Calculated properties

At the HSE06 + spin-orbit coupling level, valence-band holes in K3ReO2C4N4 (P-1) (remark: The holes are so heavy that they may hop rather than move in bands, which the calculation assumes) shows a thermopower at 300 K for a doping level of 1e+18 cm⁻³ of 770 μV/K, a thermopower at 300 K for a doping level of 1e+19 cm⁻³ of 572 μV/K, a thermopower at 300 K for a doping level of 1e+20 cm⁻³ of 373 μV/K and a thermopower at 300 K for a doping level of 1e+21 cm⁻³ of 167 μV/K.

At the HSE06 + spin-orbit coupling level, electrons as charge carriers in BaVO6As (P21/c) (remark: The electrons are so heavy that they may hop rather than move in bands, which the calculation assumes) shows a thermopower at 300 K for a doping level of 1e+18 cm⁻³ of -745 μV/K, a thermopower at 300 K for a doping level of 1e+19 cm⁻³ of -546 μV/K, a thermopower at 300 K for a doping level of 1e+20 cm⁻³ of -348 μV/K and a thermopower at 300 K for a doping level of 1e+21 cm⁻³ of -145 μV/K.